{"formula": "Bi2O2Se", "sg": "I4/mmm", "case": "+3% shear strain between [001] and [110]", "xc": "HSE", "min. optical phonon freq. at Γ (imag. as negative) [cm^-1]": 25.08}
{"formula": "intermetallic Ta₄Pd", "sg": "Fmmm", "xc": "HISS", "min. optical phonon freq. at Γ (imag. as negative) [cm^-1]": 30.70}
{"formula": "LuInSi₂O₇", "sg": "C2", "xc": "MACE-MPA-0 (machine-learned potential)", "min. optical phonon freq. at Γ (imag. as negative) [cm^-1]": 99.04}
{"formula": "MgTlF₃ fluoroperovskite", "case": "at 4 GPa", "xc": "GGA-PBEsol", "min. optical phonon freq. at Γ (imag. as negative) [cm^-1]": 106.8, "orientationally averaged electronic relative permittivity εr,∞": 3.356, "isotropically averaged refractive index n(λ → ∞)": 1.832, "birefringence (ne − no)": 0.000}